Relaxed structures from a DFT study of atomic I adsorbed on Ir(111) precovered with 2.5 Me-amd per nm²

They can include metastable forms and reference structures, such as a clean host or a free molecule. Learned potentials proposed many of the starting structures, and made any amorphous part.

A slab (C16H36IIr150N8), relaxed in rev-vdW-DF2 with the first 100 atoms held:
211
Lattice="13.643 0 0 -6.8215 11.8152 0 0 0 30" pbc="T T F"
Ir 1.364 0.788 6
Ir 4.093 0.788 6
Ir 6.821 0.788 6
Ir 9.55 0.788 6
Ir 12.279 0.788 6
Ir 0 3.151 6
Ir 2.729 3.151 6
Ir 5.457 3.151 6
Ir 8.186 3.151 6
Ir 10.914 3.151 6
Ir -1.364 5.514 6
Ir 1.364 5.514 6
Ir 4.093 5.514 6
Ir 6.822 5.514 6
Ir 9.55 5.514 6
Ir -2.729 7.877 6
Ir 0 7.877 6
Ir 2.729 7.877 6
Ir 5.457 7.877 6
Ir 8.186 7.877 6
Ir -4.093 10.24 6
Ir -1.364 10.24 6
Ir 1.364 10.24 6
Ir 4.093 10.24 6
Ir 6.822 10.24 6
Ir 0 0 8.228
Ir 2.729 0 8.228
Ir 5.457 0 8.228
Ir 8.186 0 8.228
Ir 10.914 0 8.228
Ir -1.364 2.363 8.228
Ir 1.364 2.363 8.228
Ir 4.093 2.363 8.228
Ir 6.822 2.363 8.228
Ir 9.55 2.363 8.228
Ir -2.729 4.726 8.228
Ir 0 4.726 8.228
Ir 2.729 4.726 8.228
Ir 5.457 4.726 8.228
Ir 8.186 4.726 8.228
Ir -4.093 7.089 8.228
Ir -1.364 7.089 8.228
Ir 1.364 7.089 8.228
Ir 4.093 7.089 8.228
Ir 6.821 7.089 8.228
Ir -5.457 9.452 8.228
Ir -2.729 9.452 8.228
Ir 0 9.452 8.228
Ir 2.729 9.452 8.228
Ir 5.457 9.452 8.228
Ir 0 1.575 10.456
Ir 2.729 1.575 10.456
Ir 5.457 1.575 10.456
Ir 8.186 1.575 10.456
Ir 10.914 1.575 10.456
Ir -1.364 3.938 10.456
Ir 1.364 3.938 10.456
Ir 4.093 3.938 10.456
Ir 6.822 3.938 10.456
Ir 9.55 3.938 10.456
Ir -2.729 6.301 10.456
Ir 0 6.301 10.456
Ir 2.729 6.301 10.456
Ir 5.457 6.301 10.456
Ir 8.186 6.301 10.456
Ir -4.093 8.665 10.456
Ir -1.364 8.665 10.456
Ir 1.364 8.665 10.456
Ir 4.093 8.665 10.456
Ir 6.821 8.665 10.456
Ir -5.457 11.027 10.456
Ir -2.729 11.027 10.456
Ir 0 11.027 10.456
Ir 2.729 11.027 10.456
Ir 5.457 11.027 10.456
Ir 1.364 0.788 12.684
Ir 4.093 0.788 12.684
Ir 6.821 0.788 12.684
Ir 9.55 0.788 12.684
Ir 12.279 0.788 12.684
Ir 0 3.151 12.684
Ir 2.729 3.151 12.684
Ir 5.457 3.151 12.684
Ir 8.186 3.151 12.684
Ir 10.914 3.151 12.684
Ir -1.364 5.514 12.684
Ir 1.364 5.514 12.684
Ir 4.093 5.514 12.684
Ir 6.822 5.514 12.684
Ir 9.55 5.514 12.684
Ir -2.729 7.877 12.684
Ir 0 7.877 12.684
Ir 2.729 7.877 12.684
Ir 5.457 7.877 12.684
Ir 8.186 7.877 12.684
Ir -4.093 10.24 12.684
Ir -1.364 10.24 12.684
Ir 1.364 10.24 12.684
Ir 4.093 10.24 12.684
Ir 6.822 10.24 12.684
Ir 5.481 0.002 14.939
Ir 8.193 0.003 14.909
Ir -1.364 2.369 14.879
Ir 1.367 2.383 14.918
Ir 4.093 2.36 14.895
Ir 6.823 2.36 14.884
Ir 9.557 2.385 14.917
Ir 0.014 4.72 14.909
Ir 2.734 4.719 14.93
Ir 5.456 4.726 14.887
Ir 8.182 4.722 14.931
Ir -1.378 7.079 14.899
Ir 1.382 7.084 14.903
Ir 4.074 7.079 14.91
Ir 6.838 7.08 14.919
Ir -5.438 9.436 14.916
Ir -2.74 9.437 14.906
Ir 5.46 9.447 14.879
Ir 0.002 9.473 14.9
Ir 2.731 9.474 14.91
Ir -6.82 11.813 14.878
Ir -4.092 11.812 14.88
Ir 4.077 11.809 14.912
Ir 10.898 4.746 14.952
Ir 9.536 7.08 14.964
Ir 8.204 1.589 17.049
Ir -0.006 6.322 17.04
Ir 1.359 8.648 17.045
Ir -1.325 8.679 17.04
Ir 2.709 1.539 17.062
Ir 5.443 1.526 17.097
Ir -0.014 1.558 17.067
Ir 10.938 1.576 17.059
Ir -1.358 3.913 17.056
Ir 4.077 3.939 17.075
Ir 6.818 3.926 17.062
Ir 5.437 6.324 17.054
Ir 4.12 8.669 17.055
Ir 6.8 8.683 17.061
Ir -5.469 11.042 17.066
Ir -2.751 11.034 17.058
Ir 5.476 11.026 17.063
Ir 1.346 3.943 17.195
Ir 9.554 3.938 17.198
Ir 2.714 6.311 17.199
Ir 8.144 6.274 17.198
Ir -2.68 6.352 17.191
Ir -4.083 8.683 17.195
Ir 0.023 11.015 17.193
Ir 2.737 11.021 17.193
N 9.36 4.033 19.244
N 1.488 4.077 19.248
N 8.071 5.988 19.245
N 2.554 6.164 19.248
N -2.581 6.648 19.237
N 0.235 10.996 19.246
N -3.887 8.593 19.25
N 2.576 11.039 19.25
H 0.243 2.408 19.446
I 5.401 3.108 19.403
H -1.624 4.801 19.448
H 7.101 7.83 19.444
H 3.001 8.195 19.421
H -1.776 10.487 19.411
H 4.63 10.677 19.419
H 10.77 2.509 19.464
H -5.393 10.025 19.477
C 8.584 4.925 19.873
C 2.107 5.075 19.887
C -3.099 7.707 19.871
C 1.403 11.094 19.891
C 9.923 2.936 20.024
C 0.988 2.956 20.042
C -1.709 5.753 19.993
C 7.229 6.899 20.014
C -4.527 9.646 20.04
C -0.98 10.894 20.05
H -0.684 6.166 20.081
C 3.007 7.297 20.053
C 3.8 11.024 20.052
H 9.182 2.125 20.166
H 6.217 6.473 20.166
H -3.856 10.508 20.21
H 1.796 2.24 20.289
H 5.503 0.067 20.412
H 10.891 0.216 20.419
H 4.042 7.157 20.419
H 2.34 7.482 20.913
H -0.846 10.215 20.907
H 3.719 10.335 20.911
H 0.5 3.295 20.971
H 10.297 3.269 21.007
H -2.105 5.539 21
H 7.67 7.15 20.993
H -4.893 9.271 21.009
C 8.266 4.701 21.339
C -2.744 7.917 21.33
C 2.323 4.963 21.382
C 1.39 11.281 21.394
H -1.681 7.699 21.493
H 8.205 3.629 21.561
H 7.305 5.147 21.609
H -2.925 8.949 21.643
H 7.33 0.037 21.706
H 9.101 0.008 21.731
H 2.522 3.922 21.663
H 3.181 5.564 21.701
H 1.368 10.313 21.924
H 9.04 5.135 21.995
H 1.44 5.302 21.951
H -3.324 7.254 21.994

A slab (C16H36IIr150N8), relaxed in rev-vdW-DF2 with the first 100 atoms held:
211
Lattice="13.643 0 0 -6.8215 11.8152 0 0 0 30" pbc="T T F"
Ir 1.364 0.788 6
Ir 4.093 0.788 6
Ir 6.821 0.788 6
Ir 9.55 0.788 6
Ir 12.279 0.788 6
Ir 0 3.151 6
Ir 2.729 3.151 6
Ir 5.457 3.151 6
Ir 8.186 3.151 6
Ir 10.914 3.151 6
Ir -1.364 5.514 6
Ir 1.364 5.514 6
Ir 4.093 5.514 6
Ir 6.822 5.514 6
Ir 9.55 5.514 6
Ir -2.729 7.877 6
Ir 0 7.877 6
Ir 2.729 7.877 6
Ir 5.457 7.877 6
Ir 8.186 7.877 6
Ir -4.093 10.24 6
Ir -1.364 10.24 6
Ir 1.364 10.24 6
Ir 4.093 10.24 6
Ir 6.822 10.24 6
Ir 0 0 8.228
Ir 2.729 0 8.228
Ir 5.457 0 8.228
Ir 8.186 0 8.228
Ir 10.914 0 8.228
Ir -1.364 2.363 8.228
Ir 1.364 2.363 8.228
Ir 4.093 2.363 8.228
Ir 6.822 2.363 8.228
Ir 9.55 2.363 8.228
Ir -2.729 4.726 8.228
Ir 0 4.726 8.228
Ir 2.729 4.726 8.228
Ir 5.457 4.726 8.228
Ir 8.186 4.726 8.228
Ir -4.093 7.089 8.228
Ir -1.364 7.089 8.228
Ir 1.364 7.089 8.228
Ir 4.093 7.089 8.228
Ir 6.821 7.089 8.228
Ir -5.457 9.452 8.228
Ir -2.729 9.452 8.228
Ir 0 9.452 8.228
Ir 2.729 9.452 8.228
Ir 5.457 9.452 8.228
Ir 0 1.575 10.456
Ir 2.729 1.575 10.456
Ir 5.457 1.575 10.456
Ir 8.186 1.575 10.456
Ir 10.914 1.575 10.456
Ir -1.364 3.938 10.456
Ir 1.364 3.938 10.456
Ir 4.093 3.938 10.456
Ir 6.822 3.938 10.456
Ir 9.55 3.938 10.456
Ir -2.729 6.301 10.456
Ir 0 6.301 10.456
Ir 2.729 6.301 10.456
Ir 5.457 6.301 10.456
Ir 8.186 6.301 10.456
Ir -4.093 8.665 10.456
Ir -1.364 8.665 10.456
Ir 1.364 8.665 10.456
Ir 4.093 8.665 10.456
Ir 6.821 8.665 10.456
Ir -5.457 11.027 10.456
Ir -2.729 11.027 10.456
Ir 0 11.027 10.456
Ir 2.729 11.027 10.456
Ir 5.457 11.027 10.456
Ir 1.364 0.788 12.684
Ir 4.093 0.788 12.684
Ir 6.821 0.788 12.684
Ir 9.55 0.788 12.684
Ir 12.279 0.788 12.684
Ir 0 3.151 12.684
Ir 2.729 3.151 12.684
Ir 5.457 3.151 12.684
Ir 8.186 3.151 12.684
Ir 10.914 3.151 12.684
Ir -1.364 5.514 12.684
Ir 1.364 5.514 12.684
Ir 4.093 5.514 12.684
Ir 6.822 5.514 12.684
Ir 9.55 5.514 12.684
Ir -2.729 7.877 12.684
Ir 0 7.877 12.684
Ir 2.729 7.877 12.684
Ir 5.457 7.877 12.684
Ir 8.186 7.877 12.684
Ir -4.093 10.24 12.684
Ir -1.364 10.24 12.684
Ir 1.364 10.24 12.684
Ir 4.093 10.24 12.684
Ir 6.822 10.24 12.684
Ir 2.736 0.016 14.909
Ir 5.457 0.015 14.909
Ir 10.92 0.015 14.914
Ir -1.364 2.365 14.906
Ir 1.383 2.358 14.913
Ir 4.091 2.361 14.906
Ir 6.806 2.355 14.911
Ir 9.566 2.354 14.91
Ir -2.714 4.714 14.914
Ir -0.01 4.71 14.912
Ir 2.726 4.742 14.915
Ir 5.461 4.733 14.883
Ir 8.192 4.737 14.908
Ir -1.364 7.087 14.879
Ir 1.368 7.086 14.906
Ir 4.079 7.089 14.928
Ir 6.84 7.086 14.926
Ir 9.547 7.086 14.912
Ir -5.447 9.434 14.934
Ir -2.742 9.444 14.909
Ir 0.015 9.441 14.914
Ir 2.726 9.434 14.937
Ir 5.453 9.449 14.89
Ir -6.821 11.812 14.878
Ir 1.364 11.813 14.881
Ir 9.525 3.939 17.049
Ir -0.026 6.291 17.049
Ir 0.023 1.56 17.05
Ir 8.184 1.572 17.056
Ir 1.364 3.934 17.064
Ir 6.811 3.935 17.06
Ir 4.101 3.961 17.051
Ir -2.699 6.298 17.054
Ir 5.461 6.254 17.058
Ir -1.366 8.65 17.06
Ir 4.093 8.706 17.096
Ir 6.82 8.703 17.093
Ir -5.461 11.045 17.056
Ir -2.711 11.001 17.05
Ir 0.002 11.032 17.056
Ir 2.708 11.044 17.058
Ir 5.475 11.066 17.061
Ir 2.733 1.572 17.193
Ir 5.454 1.566 17.209
Ir 10.9 1.588 17.203
Ir -1.378 3.937 17.195
Ir 2.721 6.299 17.196
Ir 8.19 6.304 17.199
Ir -4.089 8.659 17.196
Ir 1.353 8.661 17.199
N 2.906 1.562 19.25
N -1.477 3.784 19.25
N 2.595 6.437 19.247
N 8.373 6.439 19.247
N -4.192 8.518 19.245
N 5.249 1.588 19.263
N 11.034 1.731 19.253
N 1.426 8.469 19.25
H 9.758 0.085 19.425
H 0.871 1.111 19.42
H 7.313 1.302 19.433
H 7.819 4.435 19.415
H 3.97 4.871 19.418
H -0.864 5.776 19.417
H -2.982 10.218 19.41
H 0.699 10.418 19.43
I 5.447 8.722 19.503
C 4.073 1.659 19.898
C 11.674 2.717 19.892
C 1.932 7.407 19.889
C 8.844 7.515 19.889
C 1.675 1.541 20.037
C 7.847 5.334 20.047
C 3.232 5.393 20.046
C -3.683 9.639 20.033
C 10.453 0.656 20.058
C 6.465 1.583 20.075
C -0.933 4.879 20.05
C 0.795 9.516 20.051
H 1.357 2.562 20.323
H -4.497 10.323 20.339
H 2.499 4.636 20.388
H 0.089 4.653 20.413
H 6.814 5.536 20.391
H -0.227 9.229 20.366
H 4.401 11.762 20.414
H 6.688 2.583 20.493
H 1.772 0.921 20.944
H 6.404 0.853 20.901
H 9.886 1.05 20.92
H -1.58 5.122 20.911
H 8.49 5.115 20.917
H 3.766 5.81 20.917
H -3.134 9.296 20.927
H 1.397 9.773 20.94
C 4.066 1.87 21.398
C 11.858 2.61 21.392
C 1.732 7.295 21.386
C 8.678 7.607 21.392
H 11.985 1.563 21.692
H 3.17 2.413 21.715
H 4.939 2.45 21.715
H -0.901 3.164 21.723
H 1.745 6.25 21.71
H 7.809 7.033 21.727
H 0.77 7.727 21.682
H 8.527 8.647 21.701
H 4.088 0.91 21.943
H 10.986 3.009 21.937
H -4.076 7.223 21.92
H 2.525 7.83 21.937

A slab (C16H36IIr150N8), relaxed in rev-vdW-DF2 with the first 100 atoms held:
211
Lattice="13.643 0 0 -6.8215 11.8152 0 0 0 30" pbc="T T F"
Ir 1.364 0.788 6
Ir 4.093 0.788 6
Ir 6.821 0.788 6
Ir 9.55 0.788 6
Ir 12.279 0.788 6
Ir 0 3.151 6
Ir 2.729 3.151 6
Ir 5.457 3.151 6
Ir 8.186 3.151 6
Ir 10.914 3.151 6
Ir -1.364 5.514 6
Ir 1.364 5.514 6
Ir 4.093 5.514 6
Ir 6.822 5.514 6
Ir 9.55 5.514 6
Ir -2.729 7.877 6
Ir 0 7.877 6
Ir 2.729 7.877 6
Ir 5.457 7.877 6
Ir 8.186 7.877 6
Ir -4.093 10.24 6
Ir -1.364 10.24 6
Ir 1.364 10.24 6
Ir 4.093 10.24 6
Ir 6.822 10.24 6
Ir 0 0 8.228
Ir 2.729 0 8.228
Ir 5.457 0 8.228
Ir 8.186 0 8.228
Ir 10.914 0 8.228
Ir -1.364 2.363 8.228
Ir 1.364 2.363 8.228
Ir 4.093 2.363 8.228
Ir 6.822 2.363 8.228
Ir 9.55 2.363 8.228
Ir -2.729 4.726 8.228
Ir 0 4.726 8.228
Ir 2.729 4.726 8.228
Ir 5.457 4.726 8.228
Ir 8.186 4.726 8.228
Ir -4.093 7.089 8.228
Ir -1.364 7.089 8.228
Ir 1.364 7.089 8.228
Ir 4.093 7.089 8.228
Ir 6.821 7.089 8.228
Ir -5.457 9.452 8.228
Ir -2.729 9.452 8.228
Ir 0 9.452 8.228
Ir 2.729 9.452 8.228
Ir 5.457 9.452 8.228
Ir 0 1.575 10.456
Ir 2.729 1.575 10.456
Ir 5.457 1.575 10.456
Ir 8.186 1.575 10.456
Ir 10.914 1.575 10.456
Ir -1.364 3.938 10.456
Ir 1.364 3.938 10.456
Ir 4.093 3.938 10.456
Ir 6.822 3.938 10.456
Ir 9.55 3.938 10.456
Ir -2.729 6.301 10.456
Ir 0 6.301 10.456
Ir 2.729 6.301 10.456
Ir 5.457 6.301 10.456
Ir 8.186 6.301 10.456
Ir -4.093 8.665 10.456
Ir -1.364 8.665 10.456
Ir 1.364 8.665 10.456
Ir 4.093 8.665 10.456
Ir 6.821 8.665 10.456
Ir -5.457 11.027 10.456
Ir -2.729 11.027 10.456
Ir 0 11.027 10.456
Ir 2.729 11.027 10.456
Ir 5.457 11.027 10.456
Ir 1.364 0.788 12.684
Ir 4.093 0.788 12.684
Ir 6.821 0.788 12.684
Ir 9.55 0.788 12.684
Ir 12.279 0.788 12.684
Ir 0 3.151 12.684
Ir 2.729 3.151 12.684
Ir 5.457 3.151 12.684
Ir 8.186 3.151 12.684
Ir 10.914 3.151 12.684
Ir -1.364 5.514 12.684
Ir 1.364 5.514 12.684
Ir 4.093 5.514 12.684
Ir 6.822 5.514 12.684
Ir 9.55 5.514 12.684
Ir -2.729 7.877 12.684
Ir 0 7.877 12.684
Ir 2.729 7.877 12.684
Ir 5.457 7.877 12.684
Ir 8.186 7.877 12.684
Ir -4.093 10.24 12.684
Ir -1.364 10.24 12.684
Ir 1.364 10.24 12.684
Ir 4.093 10.24 12.684
Ir 6.822 10.24 12.684
Ir 5.46 0.019 14.909
Ir 10.922 0.018 14.912
Ir 1.367 2.364 14.875
Ir 4.112 2.354 14.906
Ir 6.824 2.367 14.905
Ir 9.569 2.354 14.912
Ir 12.277 2.361 14.905
Ir -2.714 4.715 14.911
Ir -0.013 4.713 14.914
Ir 2.726 4.742 14.912
Ir 5.478 4.729 14.942
Ir 8.177 4.715 14.911
Ir -4.094 7.107 14.91
Ir -1.365 7.091 14.879
Ir 1.365 7.084 14.908
Ir 4.077 7.078 14.929
Ir 6.82 7.089 14.889
Ir -2.74 9.446 14.908
Ir 0.016 9.441 14.914
Ir 2.727 9.432 14.936
Ir 5.455 9.449 14.893
Ir 8.181 9.449 14.932
Ir -6.806 11.805 14.914
Ir -4.101 11.804 14.91
Ir 1.368 11.814 14.879
Ir -0.04 6.298 17.047
Ir -2.691 11.029 17.049
Ir 8.2 1.549 17.051
Ir 0.032 1.575 17.05
Ir 2.717 1.593 17.057
Ir 1.362 3.912 17.065
Ir 4.058 3.932 17.053
Ir 9.535 3.952 17.051
Ir -2.728 6.301 17.056
Ir 5.461 6.264 17.087
Ir 8.199 6.294 17.057
Ir -1.363 8.658 17.061
Ir 4.078 8.715 17.093
Ir 6.837 8.67 17.075
Ir 0.004 11.038 17.059
Ir 2.72 11.036 17.061
Ir 5.457 11.053 17.058
Ir 5.454 1.574 17.198
Ir 10.903 1.582 17.199
Ir -1.38 3.936 17.2
Ir 6.82 3.924 17.199
Ir 2.698 6.289 17.184
Ir -4.073 8.675 17.201
Ir 1.351 8.66 17.201
Ir -5.439 11.037 17.191
N 5.525 1.752 19.25
N 6.826 3.698 19.249
N 2.552 6.391 19.238
N -5.346 10.878 19.247
N 10.996 1.741 19.253
N -1.452 3.756 19.253
N 1.429 8.447 19.255
N -4.163 8.854 19.255
H 9.557 0.24 19.432
H 3.977 0.363 19.44
H 0.72 1.005 19.421
H 3.967 4.864 19.432
H -0.683 5.691 19.428
H -2.829 7.254 19.418
I 5.519 8.05 19.399
H 7.699 5.582 19.452
H 0.776 10.418 19.459
C 6.281 2.654 19.886
C 11.675 2.7 19.894
C 1.892 7.36 19.885
C -4.824 9.827 19.893
C 0.822 0.101 20.041
C 10.338 0.706 20.05
C 4.8 0.765 20.048
C 7.61 4.65 20.029
C 3.139 5.301 20.014
C -0.815 4.797 20.055
C -3.516 7.821 20.063
C 0.811 9.498 20.059
H 8.64 4.281 20.206
H 2.411 4.487 20.195
H -0.235 9.245 20.325
H 6.626 11.608 20.35
H -1.377 11.728 20.335
H 4.219 11.719 20.346
H 0.189 4.486 20.401
H 9.395 7.103 20.479
H 1.41 0.371 20.936
H 9.854 1.122 20.95
H -1.429 5.078 20.93
H -2.925 8.255 20.888
H 4.362 1.216 20.956
H 7.13 4.892 20.993
H 3.555 5.651 20.973
H 1.385 9.706 20.978
C 6.559 2.473 21.363
C 11.885 2.583 21.39
C 1.639 7.219 21.372
C -4.995 9.738 21.395
H 7.584 2.785 21.599
H 0.676 7.669 21.643
H 6.454 1.424 21.657
H 11.861 1.536 21.71
H -0.786 2.999 21.677
H 1.611 6.166 21.668
H -4.969 8.697 21.734
H 7.686 10.163 21.701
H -4.198 10.287 21.926
H 5.877 3.073 21.989
H 11.11 3.128 21.955
H 2.422 7.718 21.966
